Computed values

h-BN (space group P63/mmc), Si on B's site next to Si on B's site, at the measured lattice, charge 0 by r²SCAN (remark: such values missed their lab check, which had only other elements) -> initial-state B 1s binding-energy shift from the perfect crystal (one atom 3.7 Å from the defect's centre, the higher in value of 2 sorts there) 1.08 eV, initial-state B 1s binding-energy shift from the perfect crystal (one atom 4.0 Å from the defect's centre) 1.13 eV
the gas-phase ion-pair formation e⁻ + RuH(iPr-amd)(CO)2 → RuH(CO)2⁻ + iPr-amd⁺ (rearranged) + e⁻, iPr-amd: N,N'-diisopropylacetamidinato by r²SCAN-D4//ωB97X-D3(BJ) (remark: not checked against measurements) -> thermochemical threshold energy at 0 K 8.08 eV
Ta2C (space group P-3m1), Nb migration by the vacancy mechanism, on Ta's site, paired with a vacancy of Ta by optB86b-vdW on r²SCAN geometries (remark: not checked against measurements) -> solute-vacancy binding energy (positive if they attract) 0.07 eV
AlH(CH3)2* → AlH(CH3)* + CH3* on the Al/Ni-terminated NiAl(110) surface with 1.2 iPr-dad nm⁻² preadsorbed, 1.64 nm² cell, iPr-dad: 1,4-diisopropyl-1,4-diazabutadiene by r²SCAN+rVV10//rev-vdW-DF2 (remark: the same calculation in rev-vdW-DF2 missed its lab check on clean surfaces' barriers) -> activation barrier from the adsorbed reactant 0.47 eV, reverse activation barrier from the separately adsorbed products 0.26 eV, energy of the transition state relative to the gas-phase reactant -1.66 eV
gaseous RuOBr, name: bromooxoruthenium by binary-encounter-Bethe (BEB) theory on G0W0 levels//ωB97X-D3(BJ) (remark: not checked against measurements; a ground state's spin is unsure) -> total electron-impact ionization cross section at 10 eV 0.0927 Å², total electron-impact ionization cross section at 12 eV 0.763 Å², total electron-impact ionization cross section at 15 eV 2.42 Å², total electron-impact ionization cross section at 20 eV 5.06 Å², total electron-impact ionization cross section at 30 eV 8.34 Å², total electron-impact ionization cross section at 50 eV 10.9 Å²
uncoated rutile-phase GeO2(110), ordered monolayer of the alcohol C10H5F17O (R-OH → RO* + H*, R = 1H,1H,2H,2H-perfluorodecyl, H* on a surface anion) by BEEF-vdW on rev-vdW-DF2 geometries (remark: not checked against measurements; sensitive to the slab's thickness; a small difference, which magnifies errors) -> reaction energy per added molecule (on going from 2.24 to 2.80 per nm², negative if favourable) -2.3 eV
clean Si(001)-2×1, band of the Si-Cl stretch of Cl bonded to Si (one mode per cell) at the reacting site after the step SiH3Cl(g) → SiH2Cl* + H* (at neighbouring atoms of two dimers in one row (bare Si and bare Ge)), 2.4 nm² cell by rev-vdW-DF2 (remark: the product may have lower forms) -> harmonic wavenumber 509 cm-1
layer of (001)-oriented m-HfO2 with an amorphous SiO2 underlayer, O atom (bonded to 4 Hf at 2.11 to 2.36 Å; 2.3 Å from the defect's centre; 5.2 Å into the monoclinic HfO2 from the interface) at an O vacancy (charge +1; spin moment 1 μB; 5.9 Å into the monoclinic HfO2 from the interface) in a stack by HSE06 ΔSCF (remark: atoms' shifts narrowly missed their lab check; one small model of the interface; the mean of any spin-split line) -> core-level O 1s binding-energy shift (relative to the mean line inside the monoclinic HfO2 without the defect) 0.81 eV
one adsorbed N atom on an Ta(100) substrate by RPBE (remark: not checked against measurements) -> adsorption energy from the free atom (negative if bound) -7.806 eV
GaN(10-10) with one NH2 on each surface Ga atom and one H on each surface N atom, O atom (in C5H7O2, which has no bond to the surface; bonded to C; accepting 3 H bonds from N; one of 2 alike) of reacted acetylacetone (enol) (split into C5H7O2 (with no bond to the surface) and H (on N)), coverage 1.01 per nm² by HSE06 ΔSCF on r²SCAN+rVV10 geometries (remark: its lab check passed, but had no case like this; other products may be lower) -> core-level O 1s binding energy (from the vacuum level of the adsorbate-free surface, calibrated to one measured line) 534.87 eV
amorphous In-Ga-Zn oxide (In:Ga:Zn = 2:1:3), O atom (neighbours Ga at 1.84 Å (which has 4 O), Zn at 1.87 Å (4 O), In at 2.19 Å (6 O); 2.65 Å from the defect) at an O vacancy (charge +2; the missing O was bonded to 2 In and 1 Zn; nearest metals In at 2.3 Å, In at 2.5 Å, Zn at 2.8 Å, Ga at 2.9 Å and Ga at 3.0 Å) by HSE06 on r²SCAN geometries (remark: such values missed their lab check; a learned potential made the glass) -> quadrupole coupling C_Q of ¹⁷O 5.35 MHz, field-gradient asymmetry η 0.59
BCl3 adsorbate on non-crystalline Ta2O5 with an areal density of 4.7 OH groups per nm², coverage 0.79 per nm², intact by r²SCAN+rVV10 (remark: one small patch, and a learned potential made the glass; the surface is metastable, as it has a lower form) -> shortest bond from adsorbate B to surface O 1.47 Å, shortest hydrogen bond (O-H···Cl, from the surface's H to the acceptor) 2.10 Å, largest change in B-Cl bond length on adsorption 0.183 Å
gaseous GeMe2(iPr), name: isopropyldimethylgermanium by binary-encounter-Bethe (BEB) theory on Hartree-Fock orbitals with an ωB97M-V threshold (remark: this method missed its lab check) -> peak total electron-impact ionization cross section 17.8 Å²
a-HfO2 with 6.7 OH per nm², modified by swapping OH for F at 3.3 per nm², recoil ejection of HfF2 from the surface, kick along the outward normal to the group HfF2 as a whole with ligands that it shared with its neighbours, which has 4 Hf-O and 1 F-Hf bonds to the surface and whose Hf lies 1.91 Å below the highest atom, 1.19 nm² cell at 0 K, one trajectory after a recoil of 13.9 eV by r²SCAN molecular dynamics (remark: may be off, as the trajectory didn't conserve energy well; a learned potential made the glass) -> gain in potential energy (at 14.8 fs) 1.49 eV, gain in potential energy (at 31.3 fs) 3.91 eV, gain in potential energy (at 50.8 fs) 6.07 eV, gain in potential energy (at 74.8 fs) 8.02 eV, gain in potential energy (at 110.8 fs) 9.66 eV, gain in potential energy (at 175.3 fs) 10.18 eV
the gas-phase reaction Ca(Me-amd)2 → Ca(Me-amd) + Me-amd, Me-amd: N,N'-dimethylacetamidinato by a collision-limit estimate on r²SCAN-D4//PBE0-D3(BJ) (remark: not checked against measurements) -> log10 of an upper bound on the high-pressure rate constant in s⁻¹ (200 °C) -23.6, log10 of an upper bound on the high-pressure rate constant in s⁻¹ (300 °C) -15.8, log10 of an upper bound on the high-pressure rate constant in s⁻¹ (400 °C) -10.4
the reaction N2H4* → 2 NH2* on Ru(10-15) precovered with 1.8 acac per nm², 1.69 nm² cell, acac: acetylacetonate by optB88-vdW//rev-vdW-DF2 (remark: the same calculation in rev-vdW-DF2 missed its lab check on clean surfaces' barriers; the clean surface's cell may differ in width) -> energy of the transition state less that on the clean surface, both relative to the gas -0.34 eV
amorphous phase of In-Ga-Zn-O with 1:4:1 cation stoichiometry, O atom (bonded to 1 In and 2 Ga; 2.87 Å from the defect) at an O vacancy holding one H (charge +1; as H on metal; the missing O was bonded to 1 In, 1 Ga and 1 Zn; nearest metals Ga at 1.9 Å, In at 2.1 Å, Zn at 2.2 Å, Ga at 3.5 Å and Zn at 3.6 Å) by HSE06 on r²SCAN geometries (remark: such values missed their lab check; a learned potential made the glass) -> quadrupole coupling C_Q of ¹⁷O 6.93 MHz
low-density amorphous InGaZnO4 (5.53 g/cm³), O atom (neighbours Ga at 1.82 Å (which has 4 O), Ga at 1.84 Å (4 O), Zn at 1.97 Å (3 O); 2.66 Å from the defect) at an O vacancy (charge 0; the missing O was bonded to 2 Ga and 2 Zn; nearest metals Ga at 1.2 Å, Zn at 1.8 Å, Zn at 1.9 Å, Ga at 2.6 Å and Ga at 2.9 Å) by LAK with a full core hole on r²SCAN geometries (remark: such values missed their lab check; a learned potential made the glass) -> shift of the onset of the O K-edge absorption (relative to the same atom without the defect) 0.05 eV, shift of the centroid of the O K-edge absorption (relative to the same atom without the defect) -0.13 eV
Ga_Si defect near the interface between amorphous SiO2 and the amorphous InGaZnO4 beneath it, 5.7 Å into the amorphous SiO2 from interface 2, at a site bonded to 4 O, Fermi level at the VBM of amorphous InGaZnO4, against α-Ga and Si by HSE06 (remark: one site in one model; a hybrid's energy for a metal is a doubtful reference; not checked against measurements) -> formation energy (charge +1) 4.64 eV, formation energy (charge 0) 6.10 eV, formation energy (charge -1) 7.02 eV
non-crystalline In-Ga oxide of metal composition In:Ga = 3:1, In atom (bonded to 6 O; 3.88 Å from the defect) at an O vacancy holding one H (charge -1; as H on metal; the missing O was bonded to 4 In; nearest metals In at 2.0 Å, In at 2.3 Å, In at 2.3 Å, In at 2.3 Å and In at 3.6 Å) by HSE06 on r²SCAN geometries (remark: such values missed their lab check, which had only other elements; a learned potential made the glass; it may ionize in a larger cell; metals trap two of the electrons, and in HSE06 such forms are almost never as stable as charge +1; the sign means little, as η is near 1) -> quadrupole coupling C_Q of ¹¹⁵In -224 MHz
corundum-type gallia, Zn incorporated on the Ga sublattice, charge +1, 2 unpaired electrons, no free-carrier scattering, 1e20 defects/cm³ by r²SCAN + T-matrix and Boltzmann transport (remark: this method missed its lab check on dopants that give free carriers; the defect's scattering is probably a little low; leaves out scattering by the defect's spin or reorientation; the change in the bonds probably reaches beyond the atoms calculated; sensitive to a small gap between the defect's levels) -> mean phonon-defect scattering rate (1.5 THz) 1.0 ns⁻¹, mean phonon-defect scattering rate (2 THz) 3.2 ns⁻¹, mean phonon-defect scattering rate (3 THz) 24 ns⁻¹, mean phonon-defect scattering rate (4 THz) 57 ns⁻¹, mean phonon-defect scattering rate (6 THz) 50 ns⁻¹, mean phonon-defect scattering rate (8 THz) 120 ns⁻¹
H-covered Al0.5Ga0.5N(0001), reaction H* + H* → H2(g) (recombinative desorption) at two neighbouring top atoms (Ga-H and Ga-H), H on three top atoms in four, 1.02 nm² cell by r²SCAN+rVV10 (remark: this method missed its lab check on barriers; one random arrangement of the alloy) -> activation barrier 2.53 eV, reverse barrier (from the adsorbed products) 0.52 eV
corundum (aluminium oxide), pair made of C incorporated on the Al sublattice and C incorporated on the O sublattice, charge 0, spin 1/2, about C1 symmetry, nucleus: C with 1 C at 1.34 Å and 2 O at 1.36 to 1.37 Å, part of the defect, 1.34 Å from the atom with the most spin by HSE06 -> isotropic ¹³C hyperfine coupling a -38.5 MHz, axial ¹³C hyperfine coupling b (A∥ = a + 2b) -4.36 MHz, net spin on the atom (in its Voronoi cell) 0.004 electrons, net s spin on the atom (in its PAW sphere) -0.006 electrons, net p spin on the atom (in its PAW sphere) -0.017 electrons
NiF2(110) slab, reaction Ni(PMe3)2* + 2 F* → Ni vacancy + NiF2(PMe3)2(g) at a top Ni atom (originally bonded to 5 F), 1.20 nm² cell by HSE06-D3(BJ)//r²SCAN+rVV10 (remark: not checked against measurements) -> desorption energy of the etch product 4.12 eV